Simulation summary

YNi2Al (space group P63/mmc, hexagonal) by rev-vdW-DF2 => calculated band gap 0.00 eV